DFT results

VNb$_2$Mo$_5$ [I4/mmm] was studied in DFT (PBEsol), where its K$_0$ equals 248 GPa.
Within PET-MAD-S 1.6 (machine-learned potential), IrSiTe [P21/c] is found to have a K$_0$ of 136 GPa.
Within DFT (PBEsol), Nb$_{10}$FeCo [I4/mmm] is found to have a K$_0$ of 190 GPa.
Zn₃SeTeS [Cc] was studied in SevenNet-0+D3(BJ) (machine-learned potential), where its K$_0$ equals 61 GPa.
Within DFT (PBEsol), Na$_2$HOBr [P2$_1$/m] is found to have a K$_0$ of 26 GPa.
Within DFT (PBEsol), HfZn$_3$ [Pm$\bar{3}$m] is found to have a K$_0$ of 114 GPa.
CoPt$_2$Ni$_2$ [I4mm] was studied in DFT (PBEsol), where its K$_0$ equals 249 GPa.
Ni$_2$Ir [P$\bar{6}$m2] was studied in r2SCAN meta-GGA (remark: doubtful), where its K$_0$ equals 257 GPa.